{"compound": "cubic Li2PtSb", "space_group": "F-43m, No. 216", "system": "lead dopant on an antimony site, site fraction 1/8", "method": "PBE", "energy of substitution [eV]": 0.85}
{"compound": "rhombohedral ScIn2AlO6", "space_group": "R3, No. 146", "system": "zinc dopant on an aluminum site, site fraction 1/4", "method": "PBE", "energy of substitution [eV]": 5.84}
{"compound": "trigonal HfNbN2", "space_group": "P3m1, No. 156", "system": "zirconium dopant on a hafnium site, site fraction 1/9", "method": "PET-OMat-S (machine-learned potential)", "energy of substitution [eV]": 0.02}
{"compound": "trigonal TiMoCN", "space_group": "P3m1, No. 156", "system": "silicon dopant on a carbon site (site 2 of 2), site fraction 1/8", "method": "PBEsol", "energy of substitution [eV]": 2.14}
{"compound": "hexagonal MoSeTe", "space_group": "P-6m2, No. 187", "system": "indium dopant on a molybdenum site (next to 6 Te), site fraction 1/8", "method": "LDA", "remark": "doubtful: it includes the strain energy of another functional's geometry", "energy of substitution [eV]": 2.27}
{"compound": "hexagonal YGa2", "space_group": "P6/mmm, No. 191", "system": "aluminum dopant on a gallium site, site fraction 1/16", "method": "PBEsol", "energy of substitution [eV]": 0.37}
{"compound": "hexagonal indium(II) sulfide", "space_group": "P63/mmc, No. 194", "system": "lead dopant on an indium site, site fraction 1/16", "method": "LDA", "remark": "doubtful: it includes the strain energy of another functional's geometry", "energy of substitution [eV]": 1.49}
{"compound": "La2TiMoN4", "space_group": "P-6m2", "system": "S substituting for N (next to 3 La, 1 N and 3 Ti), 1 in 16", "method": "AM05", "remark": "doubtful: it includes the strain energy of another functional's geometry", "energy of substitution [eV]": 1.24}
{"compound": "InGaScSb3", "space_group": "I4mm", "system": "Cd substituting for In, 1 in 5", "method": "PBE", "energy of substitution [eV]": 0.15}
{"compound": "Pt", "space_group": "Fm-3m", "system": "Pd substituting for Pt, 1 in 27", "method": "PET-OMAD-S (machine-learned potential)", "energy of substitution [eV]": -0.15}
{"compound": "bcc columbium", "system": "zirconium at a substitutional site, site fraction 1/32", "method": "PBEsol", "energy of substitution [eV]": 0.31}
{"compound": "Ge3Si3N8", "space_group": "R3", "system": "Al substituting for Ge, 1 in 6", "method": "PBE", "energy of substitution [eV]": -1.41}